[DD-PBE0 on HSE06 geometries] tetragonal germania, complex of an Al atom occupying a Ge lattice site and an Al atom occupying a Ge lattice site, charge 0, spin 1, about Cs symmetry, nucleus: Ge with 6 O at 1.83 to 1.97 Å, 1.97 Å from the atom with the most spin: quadrupole coupling eQVzz/h of ⁷³Ge = 20.6 MHz, net spin on the atom (in its Voronoi cell) = -0.008 electrons